hybrid DFT (HSE06) gives the (110) facet of MgVRu2 in P4/mmm, tetragonal (4.2-Å-thick slab) (remark: doubtful: it includes the strain energy of another functional's geometry) a surface energy of 2.42 J/m2.
vdW-DF3-opt2 gives the (110) facet of La3Cu2Zn in P4/mmm, tetragonal (5.1-Å-thick slab) (remark: doubtful: it includes the strain energy of another functional's geometry) a surface energy of 0.96 J/m2.
hybrid DFT (HSE06) predicts that the (100) facet of CaCo2Si2 in I4/mmm, tetragonal (9.6-Å-thick slab) (remark: doubtful: it includes the strain energy of another functional's geometry) has a surface energy of 2.05 J/m2.
DFT (LDA) predicts that the (111) surface of UAl3 in Pm-3m (4.9 Å film) (remark: not the ground state; doubtful: it includes the strain energy of another functional's geometry) has a surface energy of 1.71 J/m2.
SevenNet-l3i5 (machine-learned potential) predicts that the (110) surface of Ta5WMo4 in P4/mmm (9.0 Å film) has a surface energy of 2.41 J/m2.
hybrid DFT (HSE06) gives the (010) facet of α-RhBi2 (13.6-Å-thick slab) (remark: doubtful: it includes the strain energy of another functional's geometry) a surface energy of 0.82 J/m2.
optPBE-vdW gives the (110) facet of BaCa2Mg in P4mm, tetragonal (11.6-Å-thick slab) (remark: doubtful: it includes the strain energy of another functional's geometry) a surface energy of 0.48 J/m2.
DFT (r2SCAN) predicts that the (001) surface of SnF3 in Fm-3m (13.0 Å film) has a surface energy of 0.11 J/m2.
DFT (r2SCAN) predicts that the (10-11) facet of Hf2Zr3N4 in P-3m1, trigonal (5.4-Å-thick slab) has a surface energy of 2.24 J/m2.
PET-OMat-S (machine-learned potential) gives the (110) facet of Ti6C5 in C2/m, monoclinic (8.7-Å-thick slab) a surface energy of 2.51 J/m2.
MS-B86bl predicts that the (10-11) surface of Li2CaAg2P2 in R-3m (7.3 Å film) (remark: doubtful: it includes the strain energy of another functional's geometry) has a surface energy of 0.83 J/m2.
DFT (PBEsol) gives the (11-20) facet of HfCuZn in P-6m2, hexagonal (8.6-Å-thick slab) a surface energy of 1.97 J/m2.